Simulation summary

## NbGa (I41/amd), (001) surface, 14.8 Å film
PET-OMat-S (machine-learned potential) results
specific surface energy: 1.95 J/m²

## Ag2Cu2TiS4 (I-42m), Hf substituting for Ti, 1 in 4
LDA results
remark: doubtful: it includes the strain energy of another functional's geometry
substitution energy: 0.12 eV

## ScAuZnIn (F4̄3m)
PBEsol results
atomic volume: 18.1 Å³/atom

## CuAl2-type Ta₂Ni
optB88-vdW results
density of states N(E) averaged over approximately E_F ± 0.4 eV: 0.937 states/eV per atom

## MgYCu₂ (Fm3̄m), (1 1 0) facet, 9.3 Å thick
HSE06 results
electron work function: 3.02 eV

## YScRhNi (F4̄3m), Nb-on-Sc substitution (Nb_Sc), substitution level 1/8
mBEEF results
remark: doubtful: it includes the strain energy of another functional's geometry
substitution energy: 1.49 eV

## Hf2PdAg3 (P4mm)
PBEsol results
density of states N(E) averaged over approximately E_F ± 0.4 eV: 0.411 states/eV per atom

## Ta₃Nb₅ (P4/mmm)
TASK results
density of states N(E) averaged over approximately E_F ± 0.4 eV: 1.291 states/eV per atom

## Sc3RhCu2Al3 (P-62m)
r2SCAN results
crystal density: 4.889 g/cc
⟨d_NN⟩: 2.634 Å
lattice parameter a: 6.954 Å
length of lattice vector c: 3.615 Å
Sc–neighbour distance averaged over the 15 closest atoms: 3.112 Å

## Hf₅MnRh₄ (P4/mmm), (1 1 0) facet, 9.0 Å thick
PBEsol results
electron work function: 4.15 eV

## Ba₄ZnO (Cmcm), (0 0 1) facet, 10.7 Å thick
r2SCAN results
calculated energy gap: 0.00 eV

## Ba3TaNbCrO9 (P3m1)
r2SCAN+rVV10 results
atomic volume: 13.2 Å³/atom

## TiTaNb (P3m1)
HSE06 results
density of states N(E) averaged over approximately E_F ± 0.4 eV: 1.049 states/eV per atom

## Sc₄Ru₃Ga (R3̄m), neutral Ru antisite on the Sc site (Ru_Sc) (next to 1 Ga, 7 Ru and 6 Sc), simulation box of 32 atoms
r2SCAN results
density of states N(E) averaged over approximately E_F ± 0.4 eV: 0.522 states/eV per atom

## SnPbGe₄Si₁₀ (Amm2)
optB88-vdW results
remark: doubtful
electron effective mass m*: 0.13 m_0

## Ag₉Cu (Pmmm), (1 1 0) facet, 6.9 Å thick
HSE06 results
remark: doubtful
electron work function: 4.44 eV